DFT results

compound; space group; method; result
SrLaAu; Cmcm; r2SCAN; "plasma frequency 3.04 eV; Fermi velocity vF (rms) 3.39 ×10⁵ m/s; ρλ 20.0 ×10⁻¹⁶ Ω m²; smallest intraband plasma frequency 2.46 eV; Drude plasma energy (maximum over directions) 3.82 eV; product of bulk resistivity and mean free path (ρ0λ) along the optimal axis 13.7 ×10⁻¹⁶ Ω m²"
KPdRhF6; Imma; r2SCAN; calculated minimum direct band gap 1.52 eV
Ca4Rh4Si3; C2/c; r2SCAN; "average volume of calcium atoms by Bader partitioning 13.5 Å³; average volume of rhodium atoms by Bader partitioning 25.2 Å³; average volume of silicon atoms by Bader partitioning 18.7 Å³"
PuSI; Pmmn; r2SCAN+rVV10; "principal EFG component Vzz at the S site -0.46 ×10²¹ V/m²; quadrupole asymmetry parameter for sulfur 0.56; magnitude of the S quadrupole coupling constant 0.764 MHz; position of the highest-frequency peak in the sulfur NQR spectrum 0.402 MHz; principal EFG component Vzz at the I site -8.96 ×10²¹ V/m²; quadrupole asymmetry parameter for iodine 0.22"